DFT results

GGA-PBEsol predicts that MoGeSi (I4mm) has a C33 of 432.8 GPa and a C44 of 181.8 GPa. GGA-PBEsol gives InAg3O2 (R-3m) a C33 of 102.2 GPa and a C44 of 0.72 GPa. GGA-PBE gives TiRuO4 (P-42_1m) a C33 of 311.0 GPa, a C44 of 108.6 GPa and a ν (Hill average) of 0.324. GGA-PBE predicts that Al3N2P (P3m1) has a C33 of 303.7 GPa, a C44 of 54.16 GPa, a ν (Hill average) of 0.291 and a hardness (Vickers, empirical estimate) of 9.125 GPa. DFT-LDA gives GeBi2Te4 (R3m) a C33 of 55.39 GPa and a C44 of 37.94 GPa. GGA-PBEsol gives NiCuAl2 (P4/mmm) a C33 of 188.8 GPa, a C44 of 117.6 GPa, a ν (Hill average) of 0.301, a longitudinal sound speed in the polycrystalline material of 6.405 km s⁻¹, a vt (polycrystal) of 3.419 km s⁻¹ and a Debye temperature ΘD from the average sound velocity of 493.0 K.